* tetragonal UPu4S10 (I4/m): r2SCAN cell volume per atom 22.6 Å³/atom
* C10H14O2 (P21): r²SCAN+rVV10 shifted to the HSE06 gap threshold energy for direct absorption of 1 per micrometer 4.89 eV, calculated offset of the absorption onset above the band gap 0.00 eV, threshold energy for direct absorption of 10 per micrometer 4.89 eV, direct-transition absorption coefficient α(589 nm) 0.00 per μm, ideal PCE at 0.5 μm absorber thickness (direct transitions only) 0.0 %
* hexagonal Zr3O (P6322): r2SCAN Zr 4d partial density of states at the Fermi level per eV per Zr atom 0.82, O 2p partial density of states at the Fermi level per eV per O atom 0.039
* orthorhombic Y4Co3Cu (Pmm2): r2SCAN magnetic moment 0.00 μB per atom